First-principles data

- NiRuScY in P4mm: r²SCAN ⟨q_Bader⟩(Y) 1.48 e, ⟨q_Bader⟩(Sc) 1.49 e, ⟨q_Bader⟩(Ni) -1.32 e, ⟨q_Bader⟩(Ru) -1.65 e
- Al2SSe2 in C2/m: r²SCAN+rVV10 mean Al Bader volume 5.7 Å³, mean Se Bader volume 35.9 Å³, mean S Bader volume 30.3 Å³
- Bi4Cu4S9 in Pnma: r²SCAN ⟨q_Bader⟩(Bi) 1.31 e, ⟨q_Bader⟩(Cu) 0.53 e, ⟨q_Bader⟩(S) -0.82 e
- Fe2LaO8Sr3 in Amm2: HSE06 calculated bandgap 0.97 eV
- BaZrZn4 in P6/mmm: r²SCAN absorptive part of the interband relative permittivity at 0.5 eV 45, absorptive part of the interband relative permittivity at 0.75 eV 24, absorptive part of the interband relative permittivity at 1 eV 17, absorptive part of the interband relative permittivity at 1.25 eV 19, absorptive part of the interband relative permittivity at 1.5 eV 18, absorptive part of the interband relative permittivity at 2 eV 20
- C2H6N4O in P21/c: r²SCAN+rVV10 mean C Bader volume 5.4 Å³, mean H Bader volume 2.7 Å³, mean O Bader volume 17.4 Å³, mean N Bader volume 17.0 Å³
- AgMgZr4 in P4/mmm: r²SCAN volume-specific absorption cross-section σ_abs/V of a small sphere in H₂O (400–700 nm) 13 μm²/μm³, volume-specific absorption cross-section σ_abs/V of a small sphere in H₂O (700–1350 nm) 4.3 μm²/μm³
- FNiO2 in P-1: r²SCAN+U+rVV10 (remark: metallic, and in good metals electrons carry most of the heat) bulk modulus divided by modulus of rigidity 1.44, longitudinal sound velocity 4.59 km/s, shear wave velocity 2.76 km/s, mean sound velocity vm 3.05 km/s, T_Debye 403 K, lower limit of lattice thermal conductivity 1.1 W/mK
- CrIn2S6Sc in R3: r²SCAN bulk modulus K 88 GPa
- O9PuRb2Si3 in P63/m: r²SCAN V/N 15.8 Å^3/atom
- Ni5Pt4Rh in P4/mmm: r²SCAN N(EF) including spin-orbit coupling 0.99 per eV per atom, cohesive energy including spin-orbit coupling 4.96 eV atom⁻¹
- Ag2BrNO3 in Pnma: HSE06 calculated bandgap 3.12 eV
- AuIn3Ir2Y3 in P-62m: r²SCAN volume-specific absorption cross-section σ_abs/V of a small sphere in H₂O (400–700 nm) 16 μm²/μm³, volume-specific absorption cross-section σ_abs/V of a small sphere in H₂O (700–1350 nm) 5.7 μm²/μm³
- O7Sb2Sr2 weberite: r²SCAN conduction-band density-of-states effective mass 0.34 m_e, effective DOS Nc (T = 300 K) 4.9e+18 cm⁻³, gap to the next-higher conduction band 3.10 eV, hole effective mass 2.1 m_e, m*_DOS,h 3.5 m_e, valence-band effective DOS at 300 K 1.6e+20 cm⁻³
- HfTiZn2 in P4/mmm: r²SCAN ⟨q_Bader⟩(Hf) 1.07 e, ⟨q_Bader⟩(Ti) 0.98 e, ⟨q_Bader⟩(Zn) -1.02 e
- B2Cl8CsLi in R-3: r²SCAN+rVV10 per-atom electron population of the occupied Cs(5p) states 6.0, Cs 5p-band center vs. VBM (occupied states) -5.56 eV, per-atom electron population of the occupied B(2p) states 2.1, per-atom electron population of the occupied Cl(3p) states 5.3, Cl 3p-band center vs. VBM (occupied states) -1.60 eV
- Nd2Ti3O8Cl2 in Pbcn: r²SCAN principal component of the electric field gradient at the chlorine site -3.85 ×10²¹ V/m², (Vxx − Vyy)/Vzz at the Cl site 0.94, magnitude of e²qQ/h at the Cl site 7.61 MHz, highest-frequency Cl NQR line 4.33 MHz
- Cs2GeP4Zn3 in C222: HSE06 calculated minimum direct band gap 0.73 eV, calculated Eg (with SOC) 0.70 eV, calculated smallest direct gap including spin–orbit coupling (SOC) 0.70 eV
- MgMn4Pd5 in Pmmm: r²SCAN 3d-projected local density of states at the Fermi level per eV per manganese atom 0.11, 4d-projected local density of states at the Fermi level per eV per palladium atom 0.046
- La2P4Pd3Pt in P-4m2: HSE06 calculated Eg (with SOC) 0.00 eV
- MnAu2Zn3 in Cmmm: r²SCAN modulus of rigidity (G) 36.0 GPa, E-modulus 98.2 GPa, negative ratio of transverse to axial strain 0.36, density 11.8 g/cm³, bulk modulus (K) 120 GPa, universal anisotropy 1.1
- Br3Cl3Ti2 in Pm: HSE06 calculated minimum direct band gap 2.47 eV
- Ag2Cl8Ir in C2/m: r²SCAN+rVV10 V/N 26.1 Å^3/atom
- MgTi2Zr in P4mm: r²SCAN formation energy 0.04 eV atom⁻¹